Computed values

tetragonal Ag2CdO4 [I4_1/amd, #141]; r²SCAN; mean on-site interatomic force constant (IFC) for Ag 386 N/m; mean on-site interatomic force constant (IFC) for Cd 127 N/m; mean on-site interatomic force constant (IFC) for O 187 N/m
monoclinic barium orthotitanate (Ba2TiO4) [P2_1/c, #14]; r²SCAN; mean on-site interatomic force constant (IFC) for Ba 96 N/m; mean on-site interatomic force constant (IFC) for Ti 600 N/m; mean on-site interatomic force constant (IFC) for O 168 N/m
hexagonal cesium nickel chloride (CsNiCl3) [P6_3/mmc, #194]; r²SCAN+U+rVV10; mean on-site interatomic force constant (IFC) for Cs 28 N/m; mean on-site interatomic force constant (IFC) for Ni 118 N/m; mean on-site interatomic force constant (IFC) for Cl 70 N/m
monoclinic O5TeZn2 [C2/c, #15]; r²SCAN; mean on-site interatomic force constant (IFC) for Zn 144 N/m; mean on-site interatomic force constant (IFC) for Te 715 N/m; mean on-site interatomic force constant (IFC) for O 231 N/m
orthorhombic TbFe(CN)6·4H2O [Cmcm, #63]; r²SCAN+rVV10; mean on-site interatomic force constant (IFC) for Tb 249 N/m; mean on-site interatomic force constant (IFC) for Fe 530 N/m; mean on-site interatomic force constant (IFC) for C 722 N/m; mean on-site interatomic force constant (IFC) for O 579 N/m; mean on-site interatomic force constant (IFC) for N 654 N/m; mean on-site interatomic force constant (IFC) for H 273 N/m
hexagonal magnesium oxide (MgO) [P6_3mc, #186]; r²SCAN; mean on-site interatomic force constant (IFC) for Mg 220 N/m; mean on-site interatomic force constant (IFC) for O 213 N/m
matlockite-type barium fluorobromide [P4/nmm, #129]; r²SCAN+rVV10; mean on-site interatomic force constant (IFC) for Ba 95 N/m; mean on-site interatomic force constant (IFC) for Br 46 N/m; mean on-site interatomic force constant (IFC) for F 60 N/m
BiScIn2O6 [R3]; r²SCAN; mean on-site interatomic force constant (IFC) for Bi 188 N/m; mean on-site interatomic force constant (IFC) for Sc 215 N/m; mean on-site interatomic force constant (IFC) for In 249 N/m; mean on-site interatomic force constant (IFC) for O 155 N/m
rhombohedral Ca5Sr3Te8 [R-3m, #166]; r²SCAN+rVV10; mean on-site interatomic force constant (IFC) for Sr 71 N/m; mean on-site interatomic force constant (IFC) for Ca 59 N/m; mean on-site interatomic force constant (IFC) for Te 71 N/m
tetragonal HgMg2S4Zn [I-42m, #121]; r²SCAN; mean on-site interatomic force constant (IFC) for Mg 113 N/m; mean on-site interatomic force constant (IFC) for Hg 70 N/m; mean on-site interatomic force constant (IFC) for Zn 106 N/m; mean on-site interatomic force constant (IFC) for S 131 N/m
NZP-type CsHf2O12P3; r²SCAN; mean on-site interatomic force constant (IFC) for Cs 49 N/m; mean on-site interatomic force constant (IFC) for Hf 409 N/m; mean on-site interatomic force constant (IFC) for P 1019 N/m; mean on-site interatomic force constant (IFC) for O 353 N/m
cubic Al2CTi6 [Fm-3m, #225]; r²SCAN; mean on-site interatomic force constant (IFC) for Ti 127 N/m; mean on-site interatomic force constant (IFC) for Al 107 N/m; mean on-site interatomic force constant (IFC) for C 220 N/m
Ca2BiAlO6 [P21/c]; r²SCAN; mean on-site interatomic force constant (IFC) for Ca 132 N/m; mean on-site interatomic force constant (IFC) for Bi 508 N/m; mean on-site interatomic force constant (IFC) for Al 234 N/m; mean on-site interatomic force constant (IFC) for O 183 N/m
hexagonal B12Ga3IK3S12Sm [P6_322, #182]; r²SCAN; mean on-site interatomic force constant (IFC) for K 15 N/m; mean on-site interatomic force constant (IFC) for Sm 110 N/m; mean on-site interatomic force constant (IFC) for Ga 191 N/m; mean on-site interatomic force constant (IFC) for B 369 N/m; mean on-site interatomic force constant (IFC) for S 181 N/m; mean on-site interatomic force constant (IFC) for I 18 N/m
γ-manganese oxyhydroxide; r²SCAN+U; mean on-site interatomic force constant (IFC) for Mn 324 N/m; mean on-site interatomic force constant (IFC) for O 275 N/m; mean on-site interatomic force constant (IFC) for H 192 N/m
triclinic Ag2AsCuO4 [P1, #1]; r²SCAN; mean on-site interatomic force constant (IFC) for Ag 54 N/m; mean on-site interatomic force constant (IFC) for Cu 132 N/m; mean on-site interatomic force constant (IFC) for As 692 N/m; mean on-site interatomic force constant (IFC) for O 224 N/m
Pt3GaO8 [R-3m]; r²SCAN+rVV10; mean on-site interatomic force constant (IFC) for Pt 671 N/m; mean on-site interatomic force constant (IFC) for Ga 189 N/m; mean on-site interatomic force constant (IFC) for O 246 N/m
Rb2PdF6 [P63mc]; r²SCAN; mean on-site interatomic force constant (IFC) for Rb 35 N/m; mean on-site interatomic force constant (IFC) for Pd 806 N/m; mean on-site interatomic force constant (IFC) for F 136 N/m
trigonal In3N2Sc9 [P-3m1, #164]; r²SCAN; mean on-site interatomic force constant (IFC) for Sc 112 N/m; mean on-site interatomic force constant (IFC) for In 95 N/m; mean on-site interatomic force constant (IFC) for N 149 N/m
Li2MnO2 [P-3m1]; r²SCAN+U; mean on-site interatomic force constant (IFC) for Li 101 N/m; mean on-site interatomic force constant (IFC) for Mn 128 N/m; mean on-site interatomic force constant (IFC) for O 140 N/m
tetragonal Ag2CdSe4Si [I-42m, #121]; r²SCAN+rVV10; mean on-site interatomic force constant (IFC) for Ag 53 N/m; mean on-site interatomic force constant (IFC) for Cd 78 N/m; mean on-site interatomic force constant (IFC) for Si 224 N/m; mean on-site interatomic force constant (IFC) for Se 134 N/m
orthorhombic BiGd3O7 [Cmcm, #63]; r²SCAN; mean on-site interatomic force constant (IFC) for Gd 191 N/m; mean on-site interatomic force constant (IFC) for Bi 500 N/m; mean on-site interatomic force constant (IFC) for O 165 N/m
Ag2SiS3 [P21/c]; r²SCAN; mean on-site interatomic force constant (IFC) for Ag 41 N/m; mean on-site interatomic force constant (IFC) for Si 295 N/m; mean on-site interatomic force constant (IFC) for S 154 N/m
CrB-type AlHf [Cmcm, #63]; r²SCAN; mean on-site interatomic force constant (IFC) for Hf 152 N/m; mean on-site interatomic force constant (IFC) for Al 142 N/m
rhombohedral AsCaLaSe [R3m, #160]; r²SCAN+rVV10; mean on-site interatomic force constant (IFC) for Ca 70 N/m; mean on-site interatomic force constant (IFC) for La 118 N/m; mean on-site interatomic force constant (IFC) for As 103 N/m; mean on-site interatomic force constant (IFC) for Se 73 N/m
orthorhombic AgCrO4Pd [Imma, #74]; r²SCAN+U; mean on-site interatomic force constant (IFC) for Ag 90 N/m; mean on-site interatomic force constant (IFC) for Pd 505 N/m; mean on-site interatomic force constant (IFC) for Cr 331 N/m; mean on-site interatomic force constant (IFC) for O 215 N/m
monoclinic Se2Te [C2, #5]; r²SCAN+rVV10; mean on-site interatomic force constant (IFC) for Te 91 N/m; mean on-site interatomic force constant (IFC) for Se 88 N/m
trigonal CaSb2Zn2 [P-3m1, #164]; r²SCAN+rVV10; mean on-site interatomic force constant (IFC) for Ca 56 N/m; mean on-site interatomic force constant (IFC) for Zn 64 N/m; mean on-site interatomic force constant (IFC) for Sb 115 N/m
HfS2 [R-3m]; r²SCAN+rVV10; mean on-site interatomic force constant (IFC) for Hf 189 N/m; mean on-site interatomic force constant (IFC) for S 140 N/m
CsNiCl3-type cesium cadmium bromide; r²SCAN+rVV10; mean on-site interatomic force constant (IFC) for Cs 16 N/m; mean on-site interatomic force constant (IFC) for Cd 80 N/m; mean on-site interatomic force constant (IFC) for Br 49 N/m
monoclinic Co5O8Sb [C2/c, #15]; r²SCAN+U; mean on-site interatomic force constant (IFC) for Co 194 N/m; mean on-site interatomic force constant (IFC) for Sb 571 N/m; mean on-site interatomic force constant (IFC) for O 208 N/m
Tl4HgBr6 [P4/mnc]; r²SCAN+rVV10; mean on-site interatomic force constant (IFC) for Tl 25 N/m; mean on-site interatomic force constant (IFC) for Hg 88 N/m; mean on-site interatomic force constant (IFC) for Br 40 N/m